First-principles data

With r2SCAN, we obtain for Ta2WGe2 (space group P4/mbm) (biaxially strained by +1.5% in the (001) plane) a lattice constant a of 6.785 Å, a lattice constant c of 3.535 Å, a density of 14.10 g/cm³, a mean distance to the nearest neighbour of 2.615 Å, a shortest distance from W to its first shell of neighbours of 2.631 Å and a longest distance from W to its first shell of neighbours of 2.631 Å. With PBEsol, we obtain for ordered K0.5Rb0.5UO3 (space group Fm-3m) a volume of 16 Å³ per atom. Calculations on Sn5Te6 (space group R-3m) with r²SCAN+rVV10 yield a volume of 32 Å³ per atom. Calculations on phenanthrene (C14H10) with HSE06+D3(BJ) yield a calculated band gap of 3.7 eV.